DFT results

## orthorhombic ZrSi₂ (Cmcm, #63), Cu dissolved, rich limits set by the pure elements or spontaneous vacancies, ignoring other compounds
optB86b-vdW on r2SCAN geometries results
remark: the same calculation in r2SCAN missed its lab check
equilibrium activation energy Q for diffusion via Zr vacancies in the Zr-rich limit, measured from its lowest-energy site: 11.13 eV
equilibrium Ea for Si-vacancy-assisted diffusion from the ground-state site, Zr-rich: 1.40 eV
equilibrium Ea for Zr-vacancy-assisted diffusion from the ground-state site, Si-rich: 6.10 eV
equilibrium activation energy Q for diffusion via Si vacancies in the Si-rich limit, measured from its lowest-energy site: 2.40 eV

## hexagonal ZrB₂ (P6/mmm, #191), Pd dissolved, rich limits set by the pure elements or spontaneous vacancies, ignoring other compounds
PBEsol on r2SCAN geometries results
remark: the same calculation in r2SCAN missed its lab check; may not be converged with the cell's size; this route is in doubt
equilibrium activation energy Q for diffusion via Zr vacancies in the Zr-rich limit, measured from its lowest-energy site: 12.81 eV
equilibrium Ea for Zr-vacancy-assisted diffusion from the ground-state site, B-rich: 6.84 eV